Simulation summary

We ran r2SCAN on AuGaSn2 (space group R3m) and found that its nearest neighbours (Au–Sn) is 2.83 Å and its nearest neighbours (Au–Ga) is 2.86 Å.
We ran HSE06 on Cl<sub>5</sub>H<sub>8</sub>N (space group I4<sub>1</sub>/a) and found that its calculated band gap is 6.96 eV.
When thallium hexafluorogermanate (Tl<sub>2</sub>GeF<sub>6</sub>) (space group P-3m1) is calculated with r2SCAN shifted to the HSE06 gap, the refractive index at 589 nm (across c) is 1.75 and the refractive index at 589 nm (along c) is 1.73.
When GaIn<sub>2</sub>Ir (space group I4<sub>1</sub>/amd) is calculated with r2SCAN, the field gradient Vzz (In) is -48.5 ×10²¹ V/m², the field gradient's asymmetry (In) is 0.00, the quadrupole coupling size (In) is 905 MHz, the highest NQR line (In) is 151 MHz, the field gradient Vzz (Ga) is -27.4 ×10²¹ V/m² and the field gradient's asymmetry (Ga) is 0.00.
When Ni<sub>3</sub>Se<sub>4</sub>V (space group P-43m) is calculated with r2SCAN, the log moment slope with log volume is 0.78 and the hydrostatic bulk modulus is 43.4 GPa.
When rhombohedral NaCePo2 (space group R-3m, no. 166) is calculated with r2SCAN+rVV10, the electrons per atom (filled shells, Ce 5d) is 1.8, the band centre from the valence band top (filled shells, Ce 5d) is -2.31 eV, the electrons per atom (filled shells, Ce 4f) is 1.2, the band centre from the valence band top (filled shells, Ce 4f) is -0.12 eV, the electrons per atom (filled shells, Po 6p) is 4.7 and the band centre from the valence band top (filled shells, Po 6p) is -1.90 eV.
We ran r2SCAN on AsCaPt<sub>3</sub> (space group I4mm) and found that its resistivity times mean free path along worst axis is 17.4 ×10⁻¹⁶ Ω m².
When Ca<sub>3</sub>Si<sub>4</sub> (space group P6<sub>3</sub>/m) is calculated with r2SCAN shifted to the HSE06 gap, the refractive index at 589 nm (across c) is 4.20 and the refractive index at 589 nm (along c) is 4.33.
We ran r2SCAN + SOC on C<sub>16</sub>H<sub>14</sub>N<sub>2</sub>O<sub>4</sub> (space group P-1) and found that its valence spin splitting is 0.00 meV, its valence spin splitting coefficient α is 0.00 eV Å, its conduction spin splitting is 0.00 meV and its conduction spin splitting coefficient α is 0.00 eV Å.
When CaF<sub>8</sub>LaNa<sub>2</sub> (space group Pmmm) is calculated with r2SCAN, the formation energy is -3.48 eV/atom.
We ran r2SCAN+U on Ce2O3 (space group Ia-3) and found that its magnetisation is 0.26 T.
When Cs2Pb2NpS6 (space group C2/m) is calculated with r2SCAN+rVV10, the hole mass (at 3° from a) is 0.80 m_e, the hole mass (along b) is 0.85 m_e and the hole mass (at 3° from the normal to the ab plane) is 16 m_e.
We ran HSE06 on Mg<sub>2</sub>O<sub>8</sub>Pt<sub>3</sub> (space group C2/m) and found that its calculated band gap is 3.04 eV.
We ran r2SCAN on MgTi2Pd4Zn (space group R-3m) and found that its states at the Fermi level is 0.70 per eV per atom.
When ZnIn2Te2S2 (space group P1) is calculated with r2SCAN+rVV10, the electron mass (at 2° from [011]) is 0.14 m_e, the electron mass (at 14° from a) is 0.18 m_e and the electron mass (at 19° from [01−1]) is 0.23 m_e.
We ran r2SCAN on AuCu<sub>6</sub>Ge (space group P-6m2) and found that its interband ε2 (3 eV) is 9.0 and its interband ε2 (5 eV) is 6.2.